Relaxed structures from a DFT study of the etch step (*N)2(*NH)Si(OH) + H2O(g) + H2O(g) → (*N)(*NH)Si(OH)2 + *NH + H2O(g) (H2O breaking the Si-N back bond (to *N), with a second H2O as the proton's relay) on β-Si3N4(0001) with 6.0 NH2 and 6.0 NH per nm²

They can include metastable forms, forms that only their symmetry keeps from distorting, and reference structures, such as a clean host or a free molecule. Many lattices were held, and may come from another functional. Learned potentials proposed many of the starting structures, and made any amorphous part.

A slab (48 H, 68 N, 3 O and 45 Si atoms), relaxed in r2SCAN+rVV10 with the first 60 atoms held:
164
Lattice="13.1581 0 0 -6.5791 11.3953 0 0 0 25" pbc="T T F"
H 10.907 0.976 6
H 6.859 1.361 6
H 1.971 1.461 6
H 4.328 4.775 6
H 0.28 5.159 6
H 8.55 5.26 6
H -2.251 8.573 6
H 6.859 8.958 6
H 1.971 9.058 6
H 4.546 1.866 6.36
H -0.657 2.727 6.36
H 9.269 3.005 6.359
H -2.033 5.664 6.36
H 5.922 6.525 6.36
H 2.689 6.803 6.359
H 4.546 9.463 6.36
H -0.657 10.323 6.36
H -3.89 10.602 6.359
N 8.772 0 7.197
Si 10.487 0.212 7.197
Si 7.731 1.379 7.197
Si 1.52 2.207 7.197
N -0.203 2.392 7.197
N 4.609 2.426 7.197
N 8.752 2.779 7.197
N 2.193 3.798 7.197
Si 3.908 4.011 7.197
Si 1.152 5.177 7.197
Si 8.099 6.006 7.197
N -1.97 6.225 7.197
N 6.376 6.191 7.197
N 2.173 6.577 7.197
N -4.386 7.597 7.197
Si -2.672 7.809 7.197
Si 7.731 8.975 7.197
Si 1.52 9.804 7.197
N -0.203 9.989 7.197
N 4.609 10.023 7.197
N -4.406 10.375 7.197
N 4.386 0 8.649
N 10.985 1.02 8.649
N 1.97 1.372 8.649
N 6.783 1.406 8.649
Si 5.059 1.591 8.649
Si -1.152 2.42 8.649
Si 9.251 3.586 8.649
N -2.193 3.799 8.649
N 4.406 4.818 8.649
N 0.203 5.205 8.649
N 8.549 5.171 8.649
Si -1.52 5.389 8.649
Si 5.427 6.218 8.649
Si 2.672 7.384 8.649
N 4.386 7.597 8.649
N -2.173 8.617 8.649
N 1.97 8.969 8.649
N 6.782 9.003 8.649
Si 5.059 9.188 8.649
Si -1.152 10.017 8.649
Si -3.908 11.183 8.649
N 8.772 0 10.127
Si 10.493 0.201 10.104
Si 7.74 1.391 10.101
Si 1.502 2.212 10.09
N -0.221 2.393 10.095
N 4.615 2.414 10.094
N 8.758 2.796 10.095
N 2.192 3.799 10.139
Si 3.915 4 10.104
Si 1.158 5.192 10.106
Si 8.084 6.006 10.102
N -1.958 6.212 10.096
N 6.359 6.19 10.094
N 2.182 6.59 10.095
N -4.387 7.597 10.129
Si -2.665 7.796 10.101
Si 7.737 8.986 10.103
Si 1.509 9.804 10.102
N -0.217 9.988 10.091
N 4.619 10.011 10.094
N -4.393 10.384 10.094
N 1.956 1.373 11.533
Si -3.9 11.199 11.543
N 4.393 -0.001 11.643
N 10.985 1.004 11.555
N 6.794 1.421 11.552
Si 5.078 1.588 11.552
Si -1.168 2.406 11.558
Si 9.243 3.605 11.559
N 10.963 3.798 11.649
N 4.41 4.8 11.561
N 0.218 5.212 11.563
N 8.534 5.182 11.556
Si -1.503 5.383 11.558
Si 5.415 6.209 11.557
Si 2.67 7.399 11.558
N 4.389 7.602 11.645
N -2.172 8.605 11.552
N 1.952 8.971 11.555
N 6.801 9.037 11.561
Si 5.076 9.192 11.56
Si -1.156 10.003 11.553
N -0.155 2.407 12.933
N 4.553 2.451 12.93
N 8.745 2.732 12.939
N 6.429 6.237 12.931
N -2.018 6.253 12.936
N 2.182 6.511 12.933
N -0.154 10.013 12.934
N 4.568 10.062 12.939
Si 10.476 0.237 13.03
Si 7.722 1.365 13.016
Si 1.531 2.21 12.981
Si 3.908 4.032 13.035
Si 1.136 5.164 13.037
Si 8.121 6.024 13.017
Si -2.676 7.824 13.015
Si 7.721 8.976 13.029
Si 1.542 9.806 13.019
N -4.386 10.354 12.972
N 8.767 0.002 13.167
N 2.193 3.786 13.228
N -4.382 7.618 13.173
H 9.507 2.678 13.618
H -2.438 5.622 13.621
H 2.933 6.478 13.624
H 6.084 6.912 13.616
H 4.168 9.429 13.633
H -3.564 10.174 13.563
H -0.495 10.691 13.617
H 4.235 1.82 13.659
H -0.515 3.032 13.655
H 1.95 0.349 14.027
O 2.005 1.31 14.288
N 10.86 1.139 14.443
N 6.718 1.296 14.423
N 4.364 4.929 14.423
N 0.139 5.108 14.438
N 8.688 5.197 14.42
N -2.247 8.749 14.408
N 6.722 8.911 14.43
N 2.105 8.976 14.421
H 5.338 5.17 14.532
H -0.543 5.846 14.543
H 6.109 2.083 14.602
H 8.39 4.241 14.556
H 1.797 8.027 14.581
H -1.269 8.953 14.558
H 6.069 9.668 14.577
H 11.811 1.281 14.765
H 10.284 0.893 15.238
H 7.208 1.023 15.266
H 2.221 3.502 15.308
H 3.923 4.682 15.302
H 0.624 4.919 15.308
H 8.642 5.726 15.281
H -2.707 8.471 15.265
H 7.215 8.691 15.287
H 2.118 9.516 15.275
H 0.796 1.415 15.642
O 0.107 1.54 16.324
O 2.23 3.718 16.261
H 0.104 2.494 16.463
H 2.342 2.865 16.695

A slab (48 H, 68 N, 3 O and 45 Si atoms), relaxed in r2SCAN+rVV10 with the first 60 atoms held:
164
Lattice="13.1581 0 0 -6.5791 11.3953 0 0 0 25" pbc="T T F"
H 10.907 0.976 6
H 6.859 1.361 6
H 1.971 1.461 6
H 4.328 4.775 6
H 0.28 5.159 6
H 8.55 5.26 6
H -2.251 8.573 6
H 6.859 8.958 6
H 1.971 9.058 6
H 4.546 1.866 6.36
H -0.657 2.727 6.36
H 9.269 3.005 6.359
H -2.033 5.664 6.36
H 5.922 6.525 6.36
H 2.689 6.803 6.359
H 4.546 9.463 6.36
H -0.657 10.323 6.36
H -3.89 10.602 6.359
N 8.772 0 7.197
Si 10.487 0.212 7.197
Si 7.731 1.379 7.197
Si 1.52 2.207 7.197
N -0.203 2.392 7.197
N 4.609 2.426 7.197
N 8.752 2.779 7.197
N 2.193 3.798 7.197
Si 3.908 4.011 7.197
Si 1.152 5.177 7.197
Si 8.099 6.006 7.197
N -1.97 6.225 7.197
N 6.376 6.191 7.197
N 2.173 6.577 7.197
N -4.386 7.597 7.197
Si -2.672 7.809 7.197
Si 7.731 8.975 7.197
Si 1.52 9.804 7.197
N -0.203 9.989 7.197
N 4.609 10.023 7.197
N -4.406 10.375 7.197
N 4.386 0 8.649
N 10.985 1.02 8.649
N 1.97 1.372 8.649
N 6.783 1.406 8.649
Si 5.059 1.591 8.649
Si -1.152 2.42 8.649
Si 9.251 3.586 8.649
N -2.193 3.799 8.649
N 4.406 4.818 8.649
N 0.203 5.205 8.649
N 8.549 5.171 8.649
Si -1.52 5.389 8.649
Si 5.427 6.218 8.649
Si 2.672 7.384 8.649
N 4.386 7.597 8.649
N -2.173 8.617 8.649
N 1.97 8.969 8.649
N 6.782 9.003 8.649
Si 5.059 9.188 8.649
Si -1.152 10.017 8.649
Si -3.908 11.183 8.649
Si 10.488 0.197 10.098
Si 7.739 1.385 10.098
N -0.219 2.392 10.083
N 4.622 2.415 10.091
N 8.756 2.788 10.088
Si 3.914 3.993 10.1
Si 1.164 5.18 10.1
Si 8.088 6.008 10.1
N -1.959 6.209 10.092
N 6.363 6.191 10.091
N 2.184 6.584 10.088
N -4.384 7.6 10.132
Si -2.662 7.796 10.1
Si 7.742 8.996 10.101
Si 1.503 9.803 10.099
N -0.22 9.986 10.092
N 4.618 10.01 10.091
N -4.401 10.401 10.097
N 2.19 11.39 10.123
Si 1.502 2.183 10.158
N 2.195 3.79 10.185
N 10.979 0.996 11.548
Si 5.083 1.583 11.546
Si -1.168 2.393 11.527
Si 9.24 3.593 11.55
N 4.413 4.811 11.55
Si -1.515 5.364 11.544
Si 5.422 6.222 11.549
Si 2.678 7.404 11.539
N 4.386 0.004 11.637
N 1.905 1.388 11.646
N 6.799 1.412 11.55
N 10.958 3.785 11.625
N 0.216 5.208 11.554
N 8.528 5.168 11.55
N 4.392 7.605 11.638
N -2.159 8.59 11.554
N 1.952 8.968 11.55
N 6.798 9.024 11.556
Si 5.078 9.194 11.555
Si -1.165 10.006 11.552
Si -3.922 11.234 11.555
N -0.185 2.42 12.899
N 4.592 2.461 12.925
N 8.749 2.721 12.933
N -2.034 6.226 12.919
N 6.424 6.223 12.929
N 2.202 6.498 12.901
N -0.155 10.019 12.931
N 4.567 10.054 12.937
N -4.334 10.262 12.925
Si 10.484 0.234 13.026
Si 7.724 1.355 13.017
Si 3.995 4.036 13.021
Si 1.092 5.22 13.029
Si 8.117 5.995 13.016
Si -2.678 7.798 13.004
Si 7.727 8.941 13.013
Si 1.54 9.803 13.015
N 8.776 7.582 13.178
N 2.198 11.391 13.18
Si 1.434 2.108 13.335
N 2.213 3.8 13.378
H -3.497 10.043 13.481
H 4.11 1.826 13.57
H 9.51 2.675 13.613
H -2.442 5.593 13.608
H 2.933 6.485 13.612
H 6.088 6.9 13.616
H 4.152 9.419 13.621
H -0.483 10.712 13.607
H -0.642 2.929 13.651
H 2.358 0.178 13.888
O 2.489 1.115 14.183
N 10.903 1.133 14.435
N 6.719 1.274 14.418
H 2.25 3.889 14.405
N 4.377 4.93 14.43
N 0.124 5.236 14.423
N 8.67 5.162 14.421
N -2.23 8.709 14.399
N 6.724 8.896 14.415
N 2.098 8.956 14.412
H -0.574 5.962 14.477
H -1.256 8.952 14.519
H 6.056 9.647 14.526
H 6.027 1.997 14.562
H 8.367 4.208 14.559
H 5.342 5.176 14.588
H 1.767 8.014 14.568
H 11.858 1.377 14.67
O 0.771 2.431 15.142
H 10.376 0.89 15.262
H 7.197 1.036 15.277
H 3.875 4.713 15.287
H 0.515 4.999 15.323
H 8.633 5.696 15.28
H -2.664 8.431 15.269
H 7.228 8.727 15.277
H 2.081 9.494 15.269
H 1.139 1.661 15.589
H 1.55 3.436 16.065
O 2.132 4.18 16.449
H 2.49 3.839 17.273

A slab (48 H, 68 N, 3 O and 45 Si atoms), relaxed in r2SCAN+rVV10 with the first 60 atoms held:
164
Lattice="13.1581 0 0 -6.5791 11.3953 0 0 0 25" pbc="T T F"
H 10.907 0.976 6
H 6.859 1.361 6
H 1.971 1.461 6
H 4.328 4.775 6
H 0.28 5.159 6
H 8.55 5.26 6
H -2.251 8.573 6
H 6.859 8.958 6
H 1.971 9.058 6
H 4.546 1.866 6.36
H -0.657 2.727 6.36
H 9.269 3.005 6.359
H -2.033 5.664 6.36
H 5.922 6.525 6.36
H 2.689 6.803 6.359
H 4.546 9.463 6.36
H -0.657 10.323 6.36
H -3.89 10.602 6.359
N 8.772 0 7.197
Si 10.487 0.212 7.197
Si 7.731 1.379 7.197
Si 1.52 2.207 7.197
N -0.203 2.392 7.197
N 4.609 2.426 7.197
N 8.752 2.779 7.197
N 2.193 3.798 7.197
Si 3.908 4.011 7.197
Si 1.152 5.177 7.197
Si 8.099 6.006 7.197
N -1.97 6.225 7.197
N 6.376 6.191 7.197
N 2.173 6.577 7.197
N -4.386 7.597 7.197
Si -2.672 7.809 7.197
Si 7.731 8.975 7.197
Si 1.52 9.804 7.197
N -0.203 9.989 7.197
N 4.609 10.023 7.197
N -4.406 10.375 7.197
N 4.386 0 8.649
N 10.985 1.02 8.649
N 1.97 1.372 8.649
N 6.783 1.406 8.649
Si 5.059 1.591 8.649
Si -1.152 2.42 8.649
Si 9.251 3.586 8.649
N -2.193 3.799 8.649
N 4.406 4.818 8.649
N 0.203 5.205 8.649
N 8.549 5.171 8.649
Si -1.52 5.389 8.649
Si 5.427 6.218 8.649
Si 2.672 7.384 8.649
N 4.386 7.597 8.649
N -2.173 8.617 8.649
N 1.97 8.969 8.649
N 6.782 9.003 8.649
Si 5.059 9.188 8.649
Si -1.152 10.017 8.649
Si -3.908 11.183 8.649
Si 10.488 0.197 10.098
Si 7.739 1.385 10.098
N -0.219 2.392 10.083
N 4.622 2.415 10.092
N 8.755 2.789 10.089
Si 3.913 3.993 10.101
Si 1.164 5.181 10.101
Si 8.088 6.008 10.101
N -1.96 6.209 10.092
N 6.362 6.191 10.091
N 2.184 6.584 10.089
N -4.385 7.6 10.132
Si -2.662 7.796 10.1
Si 7.742 8.996 10.101
Si 1.503 9.803 10.1
N -0.22 9.986 10.093
N 4.618 10.01 10.092
N -4.4 10.401 10.097
N 2.19 11.39 10.124
Si 1.502 2.183 10.159
N 2.195 3.79 10.185
N 10.979 0.996 11.548
Si 5.084 1.583 11.546
Si -1.169 2.394 11.526
Si -1.515 5.364 11.544
Si 5.422 6.221 11.549
Si 2.678 7.404 11.539
N 4.386 0.004 11.638
N 1.904 1.388 11.647
N 6.8 1.412 11.551
Si 9.24 3.593 11.55
N 10.958 3.785 11.625
N 4.413 4.811 11.551
N 0.215 5.209 11.555
N 8.527 5.168 11.552
N 4.392 7.605 11.638
N -2.158 8.59 11.555
N 1.951 8.968 11.551
N 6.798 9.024 11.556
Si 5.079 9.194 11.555
Si -1.165 10.006 11.553
Si -3.922 11.234 11.556
N -0.184 2.422 12.896
N 4.593 2.461 12.925
N 8.75 2.721 12.934
N -2.035 6.224 12.92
N 6.424 6.223 12.93
N 2.204 6.497 12.902
N -0.155 10.019 12.932
N 4.567 10.053 12.938
N -4.334 10.262 12.926
Si 10.485 0.234 13.026
Si 7.724 1.355 13.018
Si 3.994 4.035 13.021
Si 1.092 5.221 13.029
Si 8.116 5.995 13.018
Si -2.678 7.797 13.005
Si 7.727 8.941 13.014
Si 1.541 9.803 13.016
N 8.775 7.582 13.18
N 2.199 11.391 13.182
Si 1.433 2.106 13.337
N 2.213 3.799 13.381
H -3.497 10.042 13.481
H 4.109 1.826 13.57
H 9.512 2.674 13.612
H -0.643 2.929 13.649
H -2.447 5.591 13.607
H 2.937 6.481 13.611
H 6.087 6.899 13.618
H 4.149 9.419 13.62
H -0.483 10.712 13.608
H 2.363 0.179 13.889
O 2.497 1.116 14.18
N 10.906 1.133 14.435
N 6.719 1.274 14.419
H 2.251 3.891 14.408
N 4.378 4.929 14.431
N 0.124 5.239 14.424
N 8.67 5.162 14.423
N -2.229 8.708 14.4
N 6.723 8.898 14.416
N 2.099 8.955 14.413
H -0.581 5.959 14.466
H -1.255 8.951 14.518
H 6.051 9.647 14.519
H 6.029 1.998 14.561
H 8.367 4.207 14.559
H 5.343 5.175 14.59
H 1.767 8.012 14.566
H 11.862 1.375 14.669
O 0.766 2.411 15.137
H 10.379 0.891 15.263
H 7.197 1.037 15.278
H 3.876 4.713 15.288
H 0.533 5.038 15.327
H 8.63 5.695 15.281
H -2.661 8.427 15.27
H 7.228 8.741 15.279
H 2.08 9.492 15.27
H 1.152 1.65 15.583
H 1.518 3.435 16.053
O 2.095 4.185 16.435
H 2.426 3.864 17.278

A slab (48 H, 68 N, 3 O and 45 Si atoms), relaxed in r2SCAN+rVV10 with the first 60 atoms held:
164
Lattice="13.1581 0 0 -6.5791 11.3953 0 0 0 25" pbc="T T F"
H 10.907 0.976 6
H 6.859 1.361 6
H 1.971 1.461 6
H 4.328 4.775 6
H 0.28 5.159 6
H 8.55 5.26 6
H -2.251 8.573 6
H 6.859 8.958 6
H 1.971 9.058 6
H 4.546 1.866 6.36
H -0.657 2.727 6.36
H 9.269 3.005 6.359
H -2.033 5.664 6.36
H 5.922 6.525 6.36
H 2.689 6.803 6.359
H 4.546 9.463 6.36
H -0.657 10.323 6.36
H -3.89 10.602 6.359
N 8.772 0 7.197
Si 10.487 0.212 7.197
Si 7.731 1.379 7.197
Si 1.52 2.207 7.197
N -0.203 2.392 7.197
N 4.609 2.426 7.197
N 8.752 2.779 7.197
N 2.193 3.798 7.197
Si 3.908 4.011 7.197
Si 1.152 5.177 7.197
Si 8.099 6.006 7.197
N -1.97 6.225 7.197
N 6.376 6.191 7.197
N 2.173 6.577 7.197
N -4.386 7.597 7.197
Si -2.672 7.809 7.197
Si 7.731 8.975 7.197
Si 1.52 9.804 7.197
N -0.203 9.989 7.197
N 4.609 10.023 7.197
N -4.406 10.375 7.197
N 4.386 0 8.649
N 10.985 1.02 8.649
N 1.97 1.372 8.649
N 6.783 1.406 8.649
Si 5.059 1.591 8.649
Si -1.152 2.42 8.649
Si 9.251 3.586 8.649
N -2.193 3.799 8.649
N 4.406 4.818 8.649
N 0.203 5.205 8.649
N 8.549 5.171 8.649
Si -1.52 5.389 8.649
Si 5.427 6.218 8.649
Si 2.672 7.384 8.649
N 4.386 7.597 8.649
N -2.173 8.617 8.649
N 1.97 8.969 8.649
N 6.782 9.003 8.649
Si 5.059 9.188 8.649
Si -1.152 10.017 8.649
Si -3.908 11.183 8.649
N 8.779 0.016 10.127
Si 10.504 0.211 10.113
Si 7.737 1.398 10.099
Si 1.483 2.179 10.148
N -0.232 2.406 10.095
N 4.603 2.41 10.09
N 8.757 2.798 10.093
Si 3.905 3.998 10.112
Si 1.159 5.179 10.115
Si 8.09 6.004 10.098
N -1.961 6.214 10.091
N 6.369 6.203 10.085
N 2.189 6.582 10.091
N 8.774 7.59 10.139
Si -2.663 7.797 10.098
Si 7.738 8.972 10.092
Si 1.514 9.824 10.089
N -0.211 9.996 10.085
N 4.626 10.019 10.095
N -4.354 10.329 10.064
N 2.187 3.772 10.18
N 6.785 1.439 11.548
Si 5.067 1.594 11.548
Si 5.421 6.226 11.535
Si 2.666 7.429 11.534
N 1.952 8.998 11.536
Si -1.147 10.002 11.544
Si -3.869 11.117 11.519
N 11.012 1.009 11.577
N 1.815 1.197 11.572
Si -1.179 2.454 11.555
Si 9.238 3.61 11.552
N -2.208 3.824 11.637
N 4.426 4.818 11.552
N 8.534 5.181 11.55
N 0.225 5.261 11.569
Si -1.492 5.398 11.553
N 4.389 7.608 11.628
N -2.149 8.593 11.553
N 6.804 9.041 11.559
Si 5.073 9.196 11.561
N -2.178 11.393 11.625
N 4.517 2.452 12.914
N -0.106 2.574 12.87
N 8.743 2.739 12.935
N -2.003 6.242 12.943
N 6.448 6.245 12.894
N 2.147 6.633 12.938
N -0.163 10.017 12.935
N 4.487 10.01 12.946
N -4.308 10.254 12.928
Si 10.476 0.229 13.042
Si 7.715 1.374 13.008
Si 3.984 4.074 13.049
Si 8.126 5.999 13.015
Si -2.65 7.812 13.018
Si 7.759 8.918 12.997
Si 1.53 9.822 13.002
Si 1.02 1.336 13.098
Si 1.139 5.255 13.054
N 8.758 0.014 13.151
N -4.352 7.574 13.189
N 2.305 4.052 13.332
H 3.994 1.842 13.538
H 3.934 9.382 13.534
H 9.519 2.667 13.599
H -0.433 3.143 13.646
H -2.427 5.603 13.616
H 2.903 6.586 13.618
H -3.517 10.139 13.566
H -0.493 10.711 13.607
O 0.041 0.205 13.741
H 5.96 6.593 13.71
H 2.039 3.345 13.992
H 6.912 10.781 14.184
N 6.693 1.299 14.401
O 2.117 1.535 14.383
N 8.641 5.165 14.431
N -2.21 8.718 14.427
N 2.091 9.015 14.429
N 6.809 9.019 14.447
H 5.813 9.194 14.362
N 10.776 1.17 14.464
H 5.978 2.009 14.493
N 4.597 4.873 14.464
N 0.146 5.149 14.462
H -1.226 8.923 14.547
H 8.378 4.198 14.557
H -0.567 5.849 14.604
H 1.755 8.077 14.601
H 5.582 4.788 14.678
H 11.731 1.197 14.791
H 2.133 0.701 14.866
H 10.14 0.957 15.22
H 7.018 8.346 15.169
H 7.165 1.121 15.278
H 4.033 4.658 15.282
H 0.665 4.948 15.31
H 8.653 5.688 15.294
H -2.622 8.369 15.284
H 2.057 9.586 15.264
H 2.215 2.8 15.876
O 2.308 3.553 16.484
H 2.185 3.184 17.363

A slab (48 H, 68 N, 3 O and 45 Si atoms), relaxed in r2SCAN+rVV10 with the first 60 atoms held:
164
Lattice="13.1581 0 0 -6.5791 11.3953 0 0 0 25" pbc="T T F"
H 10.907 0.976 6
H 6.859 1.361 6
H 1.971 1.461 6
H 4.328 4.775 6
H 0.28 5.159 6
H 8.55 5.26 6
H -2.251 8.573 6
H 6.859 8.958 6
H 1.971 9.058 6
H 4.546 1.866 6.36
H -0.657 2.727 6.36
H 9.269 3.005 6.359
H -2.033 5.664 6.36
H 5.922 6.525 6.36
H 2.689 6.803 6.359
H 4.546 9.463 6.36
H -0.657 10.323 6.36
H -3.89 10.602 6.359
N 8.772 0 7.197
Si 10.487 0.212 7.197
Si 7.731 1.379 7.197
Si 1.52 2.207 7.197
N -0.203 2.392 7.197
N 4.609 2.426 7.197
N 8.752 2.779 7.197
N 2.193 3.798 7.197
Si 3.908 4.011 7.197
Si 1.152 5.177 7.197
Si 8.099 6.006 7.197
N -1.97 6.225 7.197
N 6.376 6.191 7.197
N 2.173 6.577 7.197
N -4.386 7.597 7.197
Si -2.672 7.809 7.197
Si 7.731 8.975 7.197
Si 1.52 9.804 7.197
N -0.203 9.989 7.197
N 4.609 10.023 7.197
N -4.406 10.375 7.197
N 4.386 0 8.649
N 10.985 1.02 8.649
N 1.97 1.372 8.649
N 6.783 1.406 8.649
Si 5.059 1.591 8.649
Si -1.152 2.42 8.649
Si 9.251 3.586 8.649
N -2.193 3.799 8.649
N 4.406 4.818 8.649
N 0.203 5.205 8.649
N 8.549 5.171 8.649
Si -1.52 5.389 8.649
Si 5.427 6.218 8.649
Si 2.672 7.384 8.649
N 4.386 7.597 8.649
N -2.173 8.617 8.649
N 1.97 8.969 8.649
N 6.782 9.003 8.649
Si 5.059 9.188 8.649
Si -1.152 10.017 8.649
Si -3.908 11.183 8.649
N 8.773 0 10.13
Si 10.494 0.2 10.102
Si 7.739 1.39 10.102
Si 1.505 2.212 10.091
N -0.219 2.394 10.092
N 4.616 2.412 10.096
N 8.758 2.794 10.095
N 2.192 3.8 10.129
Si 3.915 4 10.105
Si 1.158 5.191 10.104
Si 8.084 6.007 10.101
N -1.961 6.213 10.095
N 6.36 6.191 10.095
N 2.18 6.592 10.095
N -4.386 7.597 10.131
Si -2.665 7.798 10.101
Si 7.738 8.987 10.102
Si 1.509 9.804 10.102
N -0.217 9.988 10.093
N 4.62 10.01 10.095
N -4.392 10.385 10.095
N 1.951 1.372 11.535
Si -3.904 11.2 11.548
N 4.391 -0.001 11.647
N 10.992 1.003 11.555
N 6.796 1.419 11.556
Si 5.078 1.589 11.557
Si -1.167 2.408 11.55
Si 9.242 3.605 11.556
N 10.963 3.799 11.646
N 4.413 4.795 11.56
N 0.214 5.219 11.562
N 8.534 5.181 11.556
Si -1.506 5.385 11.555
Si 5.415 6.203 11.559
Si 2.672 7.4 11.558
N 4.391 7.599 11.645
N -2.167 8.602 11.555
N 1.955 8.973 11.556
N 6.801 9.034 11.561
Si 5.077 9.187 11.559
Si -1.156 10.005 11.555
N -0.153 2.429 12.925
N 4.559 2.452 12.937
N 8.75 2.731 12.938
N -2.022 6.243 12.942
N 6.426 6.225 12.935
N 2.187 6.52 12.938
N -0.151 10.019 12.936
N 4.565 10.055 12.939
Si 10.481 0.233 13.025
Si 7.725 1.366 13.02
Si 1.54 2.226 12.98
Si 3.904 4.03 13.039
Si 1.15 5.164 13.023
Si 8.117 6.019 13.016
Si -2.675 7.821 13.016
Si 7.723 8.972 13.027
Si 1.545 9.807 13.02
N -4.392 10.351 12.971
N 8.774 0.004 13.18
N 2.195 3.796 13.17
N -4.382 7.612 13.175
H 9.511 2.681 13.618
H -0.509 3.094 13.609
H -2.476 5.614 13.608
H 2.952 6.461 13.614
H 6.073 6.882 13.631
H 4.149 9.422 13.624
H -3.577 10.192 13.576
H -0.49 10.701 13.616
H 4.232 1.825 13.667
H 1.895 0.379 14.08
O 1.989 1.338 14.301
N 10.909 1.143 14.427
N 6.725 1.296 14.429
N 4.321 4.922 14.437
N 8.691 5.192 14.42
N -2.241 8.742 14.411
N 6.724 8.903 14.43
N 2.11 8.977 14.422
N 0.18 5.13 14.466
H -0.559 5.827 14.466
H -1.261 8.952 14.546
H 11.88 1.346 14.617
H 6.101 2.073 14.601
H 8.381 4.239 14.555
H 5.287 5.141 14.623
H 1.822 8.019 14.561
H 6.057 9.651 14.562
H 10.429 0.871 15.275
H 7.218 1.035 15.273
H 3.776 4.753 15.279
H 0.782 5.278 15.278
H 8.631 5.724 15.278
H -2.678 8.439 15.271
H 7.226 8.708 15.287
H 2.077 9.508 15.282
H 0.111 3.362 15.62
H 1.02 2.116 15.654
O 0.492 2.704 16.232
H 1.712 3.874 16.701
O 2.281 4.68 16.735
H 2.362 4.899 17.667

A slab (48 H, 68 N, 3 O and 45 Si atoms), relaxed in r2SCAN+rVV10 with the first 60 atoms held:
164
Lattice="13.1581 0 0 -6.5791 11.3953 0 0 0 25" pbc="T T F"
H 10.907 0.976 6
H 6.859 1.361 6
H 1.971 1.461 6
H 4.328 4.775 6
H 0.28 5.159 6
H 8.55 5.26 6
H -2.251 8.573 6
H 6.859 8.958 6
H 1.971 9.058 6
H 4.546 1.866 6.36
H -0.657 2.727 6.36
H 9.269 3.005 6.359
H -2.033 5.664 6.36
H 5.922 6.525 6.36
H 2.689 6.803 6.359
H 4.546 9.463 6.36
H -0.657 10.323 6.36
H -3.89 10.602 6.359
N 8.772 0 7.197
Si 10.487 0.212 7.197
Si 7.731 1.379 7.197
Si 1.52 2.207 7.197
N -0.203 2.392 7.197
N 4.609 2.426 7.197
N 8.752 2.779 7.197
N 2.193 3.798 7.197
Si 3.908 4.011 7.197
Si 1.152 5.177 7.197
Si 8.099 6.006 7.197
N -1.97 6.225 7.197
N 6.376 6.191 7.197
N 2.173 6.577 7.197
N -4.386 7.597 7.197
Si -2.672 7.809 7.197
Si 7.731 8.975 7.197
Si 1.52 9.804 7.197
N -0.203 9.989 7.197
N 4.609 10.023 7.197
N -4.406 10.375 7.197
N 4.386 0 8.649
N 10.985 1.02 8.649
N 1.97 1.372 8.649
N 6.783 1.406 8.649
Si 5.059 1.591 8.649
Si -1.152 2.42 8.649
Si 9.251 3.586 8.649
N -2.193 3.799 8.649
N 4.406 4.818 8.649
N 0.203 5.205 8.649
N 8.549 5.171 8.649
Si -1.52 5.389 8.649
Si 5.427 6.218 8.649
Si 2.672 7.384 8.649
N 4.386 7.597 8.649
N -2.173 8.617 8.649
N 1.97 8.969 8.649
N 6.782 9.003 8.649
Si 5.059 9.188 8.649
Si -1.152 10.017 8.649
Si -3.908 11.183 8.649
N 8.771 0 10.125
Si 10.49 0.2 10.102
Si 7.739 1.39 10.1
Si 1.507 2.212 10.09
N -0.219 2.392 10.098
N 4.617 2.413 10.094
N 8.757 2.795 10.095
N 2.194 3.8 10.127
Si 3.915 4 10.103
Si 1.159 5.189 10.103
Si 8.083 6.007 10.101
N -1.958 6.211 10.098
N 6.359 6.191 10.095
N 2.181 6.591 10.095
N -4.387 7.597 10.129
Si -2.665 7.796 10.101
Si 7.738 8.986 10.102
Si 1.507 9.805 10.101
N -0.218 9.987 10.092
N 4.619 10.011 10.095
N -4.393 10.385 10.095
N 1.965 1.377 11.532
Si -3.902 11.2 11.547
N 10.975 1.006 11.556
N 6.793 1.418 11.551
Si 5.077 1.589 11.553
Si -1.172 2.404 11.554
Si 9.241 3.606 11.557
N 4.41 4.799 11.558
N 0.219 5.206 11.56
N 8.536 5.183 11.555
Si -1.499 5.383 11.56
Si 5.414 6.207 11.559
Si 2.667 7.401 11.557
N 4.387 7.601 11.65
N -2.171 8.604 11.553
N 1.953 8.974 11.554
N 6.8 9.036 11.562
Si 5.076 9.19 11.56
Si -1.157 10.003 11.553
N -2.187 11.394 11.646
N 10.962 3.798 11.654
N -0.15 2.379 12.923
N 4.561 2.456 12.933
N 8.738 2.734 12.937
N 6.43 6.233 12.931
N -2.009 6.254 12.942
N 2.165 6.526 12.937
N -0.157 10.01 12.937
N 4.57 10.061 12.941
Si 10.471 0.232 13.027
Si 7.718 1.364 13.015
Si 1.541 2.213 12.981
Si 3.903 4.032 13.033
Si 1.151 5.159 13.03
Si 8.122 6.023 13.015
Si -2.674 7.824 13.016
Si 7.722 8.976 13.028
Si 1.539 9.804 13.02
N -4.391 10.357 12.975
N 8.763 0.001 13.167
N 2.193 3.785 13.177
N -4.38 7.617 13.174
H 9.494 2.692 13.621
H -2.427 5.628 13.632
H 2.914 6.497 13.631
H 6.083 6.9 13.62
H 4.163 9.428 13.631
H -3.571 10.185 13.57
H -0.497 10.691 13.618
H 4.25 1.826 13.668
H -0.607 2.714 13.763
H 1.934 0.377 14.083
O 2.001 1.339 14.311
N 6.72 1.294 14.426
N 4.347 4.931 14.42
N 8.689 5.196 14.422
N -2.248 8.747 14.413
N 6.725 8.902 14.431
N 2.106 8.982 14.424
N 10.844 1.125 14.45
N 0.297 5.243 14.534
H 6.115 2.082 14.612
H 8.371 4.245 14.556
H 5.317 5.167 14.561
H -0.377 6.001 14.575
H 1.8 8.034 14.595
H -1.271 8.96 14.561
H 6.059 9.65 14.574
H 11.771 1.271 14.822
H -0.164 4.396 14.855
H 10.207 0.952 15.217
H 7.203 1.006 15.267
H 3.839 4.788 15.286
H 8.619 5.729 15.279
H -2.701 8.456 15.27
H 7.219 8.685 15.287
H 2.116 9.529 15.275
H 0.731 1.818 15.575
H 2.416 3.41 15.875
H 1.616 4.701 15.886
O 0.002 2.277 16.036
O 2.174 4.136 16.465
H 0.47 2.881 16.632
